Simulation summary

compound  symmetry  case  expt.  method  result
BiTiNbO6  Pna21  (210) surface  -  DFT-r2SCAN  surface energy 0.8 J m⁻²
Ta2CN  P4/mmm, #123  (210) surface  -  DFT-r2SCAN  surface energy 1.9 J m⁻²
TiGe2O6  P42/mnm  -  -  r2SCAN+rVV10  total magnetic moment per atom 0.0 Bohr magnetons per atom
CaSiO3-walstromite  -  -  -  GW (G0W0 from r2SCAN)  calculated energy band gap 8.0 eV
Hf4C3  C2/c  (001) surface  -  the study of adsorption in HSE06 (starting from r2SCAN's structures)  E_ads of CO (HSE06) -3.171 eV
RbLiSe2O7  P-1, #2  -  -  DFT-r2SCAN  calculated energy band gap 4.1 eV
NaBa3NbO6  R-3c, #167  -  -  derived from HSE06, and from the study of self-trapping (r2SCAN, with the carrier's self-interaction removed)  calculated bandgap minus the depth of the self-trapped hole (STH) level 2.73 eV
CaSn(BO3)2  R-3  -  density 4.2 g/cm³ (nordenskiöldine)  r2SCAN+U  volumetric mass density 4.17 g/cm^3; formation energy with respect to competing phases -16 meV/atom
CdIn2Ga2P4Se  R3m  -  -  r2SCAN+rVV10  calculated minimum direct energy gap 0.90 eV
LiMgPdSb  F-43m, #216  -  -  DFT-r2SCAN  average volume per atom 17 Å³ per atom
Fe2Pt  I41/amd  neutral Fe vacancy, Fe-rich  -  DFT-r2SCAN  formation energy E_f 1.3 eV
CsI4  P21/c, #14  (102) surface  -  r2SCAN+rVV10  surface energy 0.1 J m⁻²